First-principles data

RbAgCdTe2 in Pnma (temperature: 300) was studied in r2SCAN+rVV10, where its lattice contribution to the c-axis thermal conductivity at 300 K from Boltzmann transport theory at the r2SCAN level equals 0.55 W/(m K).